DFT results

| crystal | symmetry | method | DOS at the Fermi level [per eV per atom] |
|---|---|---|---|
| ScRh5In4 | P4/mmm | r²SCAN | 0.50 |